| crystal | symmetry | case | method | Drude plasma frequency [eV] |
|---|---|---|---|---|
| tetragonal Nb3Ta2 | I4/mmm, #139 | - | r2SCAN, from the optical spectrum | 8.40 |
| NaSc4Se5 | R3m | - | r2SCAN+rVV10, from the optical spectrum | 2.89 |
| cubic SnSb | F-43m, #216 | - | r2SCAN+rVV10, from the optical spectrum | 4.23 |
| NbTe4 | P4/mcc | - | r2SCAN+rVV10, from the optical spectrum | 2.36 |
| monoclinic AlGa3 | Cm, #8 | wavelength: 633, thickness: 10 | r2SCAN+rVV10, from the optical spectrum | 4.64 |
| Cu3Al | Pmmn | wavelength: 1240, thickness: 10 | r2SCAN, from the optical spectrum | 8.16 |
| tetragonal In5Mg4Ca | P4/m, #83 | - | r2SCAN, from the optical spectrum | 6.69 |
| tetragonal BiLi | P4/mmm, #123 | - | r2SCAN, from the optical spectrum | 8.66 |